low-density a-InGaZnO₄ (ρ = 5.24 g/cm³), O atom (bonded to 4 In; 2.94 Å from the defect) at an O vacancy holding one H (charge +1; as H on metal; the missing O was bonded to 1 In and 2 Zn; nearest metals Zn at 1.8 Å, In at 2.2 Å, Zn at 2.9 Å, Ga at 3.1 Å and Ga at 3.2 Å) by LAK on r²SCAN geometries (remark: such values missed their lab check; a learned potential made the glass) => C_Q (e²qQ/h) of ¹⁷O 2.10 MHz